Sr2PbMoO6 (C2/m) by DFT-HSE06 -> calculated smallest direct band-gap energy E$_g$,dir 2.12 eV
Ga3AsS3 (Amm2) by DFT-HSE06 -> calculated smallest direct band-gap energy E$_g$,dir 2.22 eV
La$_2$Sn$_2$O$_7$ pyrochlore by DFT-HSE06 -> calculated smallest direct band-gap energy E$_g$,dir 4.40 eV, calculated electronic band gap E$_g$ with SOC included 4.39 eV; vs expt.: band gap = 4.5 eV (pyrochlore)
ZrPCl (Pmmn) by DFT-r2SCAN -> calculated smallest direct band-gap energy E$_g$,dir 0.82 eV
CsTlTe$_3$ (Imm2) by DFT-HSE06 -> calculated smallest direct band-gap energy E$_g$,dir 1.49 eV
ZrNHCl$_2$ (Pnma) by r2SCAN+rVV10 -> calculated smallest direct band-gap energy E$_g$,dir 1.32 eV
Li$_3$Cu$_2$In$_5$O$_{10}$ (R$\bar{3}$m) by DFT-HSE06 -> calculated smallest direct band-gap energy E$_g$,dir 2.88 eV
PdMoO4 (P42/m) by DFT-HSE06 -> calculated smallest direct band-gap energy E$_g$,dir 2.89 eV, ρ$_{calc}$ 2.96 g/cm3, energy above the lowest-energy combination of other phases 8 meV/atom